Mo (Im-3m), ordered alloy with S on 1 of 16 Mo sites, neutral Mo15S cell of symmetry P4mm, in tension along [100], other stresses relaxed
functional: GGA-PBEsol
remark: the cell distorts with no load, and only one orientation of that was followed
true stress at 15% tensile strain: 21.5 GPa
true stress at 17.5% tensile strain: 20.7 GPa